First-principles data

compound & system & method & remark & result \\
\hline
SiHI2 adsorbed on Si-terminated C54-TiSi2(111) precovered with 3.9 (Cp) per nm² & slab cell with a surface area of 1.82 nm² & r2SCAN+rVV10//rev-vdW-DF2 & the same calculation in rev-vdW-DF2 missed its lab check on clean surfaces; the layer rearranges into a higher form than its reference, and a lower one may exist; an adsorbed state may be short-lived; the layer has a lower arrangement that the search missed & formation energy relative to HI(g), SiH4(g) and H2(g) -1.24 eV \\
clean ZnO(10-10) (wurtzite) & reaction AlMe2* → AlMe* + Me* (further dissociation; following AlMe3 → AlMe2* + Me*; the grafted Al is bonded to two O and one Zn of the surface), in-plane supercell area 1.34 nm² & transition-state theory on HSE06-D3(BJ)//r2SCAN+rVV10 & not checked against measurements & log k (base 10, s⁻¹), 100 °C 5.1; log k (base 10, s⁻¹), 200 °C 7.0; log k (base 10, s⁻¹), 300 °C 8.3; log k (base 10, s⁻¹), 400 °C 9.1 \\
monoclinic hafnia & (S_O + Si_Hf) complex, charge -1, spin 1/2, on the O site with 4 Hf at a mean 2.20 Å, about C1 symmetry, nucleus: Si with 3 O at 1.66 to 1.70 Å and 1 S at 2.26 Å, part of the defect and with the most spin & DD-PBE0 on HSE06 geometries & this charge is never the stable one & spin density integrated over the atom's Voronoi cell 0.394 electrons \\
OH-terminated α-cristobalite SiO2(101) with 4.9 single Si-OH groups per nm² & band of the rock of CH3 bonded to C (mixed with the rock of CH2 bonded to C and O; the highest in wavenumber of 3 such; one mode per cell) at the reacting site after the step O-H* + SiMe3(OEt) → O-SiMe2(OEt)* + CH4, 1.6 nm² per periodic cell & r2SCAN+rVV10 & the product may have lower forms & fraction of the band's vibrational character from the assigned motion 42 % \\
β-Si3N4(0001) with 6.0 NH2 and 6.0 NH per nm² & etch step (*N)2(*NH)Si(SH) + HF(g) + H2O(g) → (*N)2SiF(SH) + *NH2 + H2O(g) (HF breaking the Si-N back bond (to *NH), with H2O as the proton's relay), 1.50 nm² cell & rev-vdW-DF2//r2SCAN+rVV10 & not checked against measurements; a proton is already shared or passed in the adsorbed state & total adsorption energy of the two co-adsorbed reactants (negative for exothermic adsorption) -1.34 eV \\
the reaction CH2CH* → C2H2* + H* on Rh(100) & - & rev-vdW-DF2 & not checked against measurements & energy of reaction with all species adsorbed separately -0.60 eV \\
HfO2/N-incorporated SiO2 on (001) silicon & model's 12 Hf atoms bonded to six O in the amorphous HfO2 in a stack & PBEsol on HSE06 geometries & atoms' shifts narrowly missed their lab check; one small model of the interface; the frozen core made Hf's shifts 21% too large in test molecules & average initial-state binding-energy shift ΔEB of the Hf 4f level from its mean in the interior of the amorphous HfO2 -0.01 eV; initial-state Hf 4f XPS shift (minimum, referenced to the average peak position inside the amorphous HfO2 film) -0.57 eV; highest initial-state Hf 4f binding energy shift with respect to the average inside the a-HfO2 0.25 eV \\
amorphous Ga-Zn oxide (Ga:Zn = 2:1) & O atom (bonded to 3 Ga; to 2 Ga and 1 Zn without the defect; 3.74 Å from the defect) at an O vacancy (charge +2; the missing O was bonded to 2 Ga and 1 Zn; nearest metals Ga at 2.3 Å, Ga at 2.5 Å, Ga at 2.6 Å, Zn at 3.1 Å and Ga at 3.4 Å) & r2SCAN & not checked against measurements; a learned potential made the glass; without the cell's charged background, about 0.2 eV higher per unit of positive charge; with the core hole its sign may differ & initial-state contribution to the O 1s binding energy shift from the average over O atoms in the defect-free film -0.07 eV; initial-state chemical shift of the O 1s XPS binding energy from the same atom's defect-free value 0.11 eV \\
4H-silicon carbide & (Mg_Si + S_C) complex, 4H polytype, charge 0, C3v symmetry, atom: the defect's Mg, with 4 C and 1 S as neighbours & r2SCAN & - & Einstein wavenumber ν̃_E in the stiffest direction with the remaining atoms held fixed 458 cm⁻¹; ν̃_E (intermediate-stiffness axis, all other atoms fixed) 458 cm⁻¹; lowest vibrational wavenumber from the single-atom partial Hessian (all other atoms frozen) 356 cm⁻¹ \\
AlN (aluminum nitride) & Na_Al, charge 0, spin 1, about Cs symmetry, nucleus: N with 3 Al at 1.81 to 1.82 Å and 1 Na at 2.15 Å, 3.6 Å from the atom with the most spin & PBEsol on HSE06 geometries & - & isotropic ¹⁴N hfcc 1.34 MHz; dipolar hyperfine coupling T of ¹⁴N (A∥ = A_iso + 2T) 3.31 MHz; e²Qq/h (¹⁴N) 0.42 MHz; spin density integrated over the atom's Voronoi cell 0.149 electrons \\
intermediate in the gas-phase formation of Ni(CH3)Cl and Ga(CH3)2Cl from NiCl2 and Ga(CH3)3 via ligand exchange & total spin 1, having the pre-existing bonds as well as the new ones & ωB97X-D3(BJ) & - & nickel–chlorine distance for the bond that the reaction cleaves 2.23 Å; Mayer bond index of the Ni-Cl bond that the reaction cleaves 0.70; gallium–carbon distance for the bond that the reaction cleaves 2.24 Å; Mayer bond index of the Ga-C bond that the reaction cleaves 0.43; Ni–C separation for the bond created by the reaction 2.07 Å; Mayer bond order (MBO) of the Ni–C bond created during the reaction 0.70 \\
cleavage of one Al–Cl bond in adsorbed Al(CH3CH(CH2)CH3)Cl2 to give adsorbed Al(CH3CH(CH2)CH3)Cl and Cl on Al-terminated NiAl(100) & - & harmonic transition-state theory on rev-vdW-DF2 & this method missed its lab check on barriers & lg(k_fwd/s⁻¹) at 200 °C 10.7; lg(k_fwd/s⁻¹) at 300 °C 11.1; lg(k_fwd/s⁻¹) at 400 °C 11.4; log10(k_rev/s⁻¹) at 300 °C, per site at unit coverages 10.9; common logarithm of the reaction probability per molecule striking the surface from the gas at 300 °C 0.0 \\